DFT results

monoclinic HfO2, vacancy-vacancy pair (v_{Hf}–v_{O}), charge -3, spin 1/2, on the O site with 3 Hf at a mean 2.08 Å, about C1 symmetry, nucleus: Hf with 7 O at 2.05 to 2.25 Å, 3.37 Å from the atom with the most spin | PBEsol on HSE06 geometries (remark: hardly checked against measurements for such a metal; the orbital term is left out, and may be large; the isotropic part lacks core polarization) | ¹⁷⁷Hf isotropic hyperfine parameter a_iso 24.4 MHz | ¹⁷⁷Hf anisotropic hyperfine parameter b (A∥ = a + 2b) -0.49 MHz